First-principles data

Mg3Y3AgCuZn in P-6, neutral Ag-on-Y antisite, 27-atom cell, from the pure elements by DFT-LDA (remark: doubtful: it includes the strain energy of another functional's geometry) -> formation enthalpy 1.5 eV
VMnYSi2 in #119, neutral antisite Si on the Mn sublattice, 25-atom cell, from the pure elements by r2SCAN+rVV10 (remark: doubtful) -> formation enthalpy 0.7 eV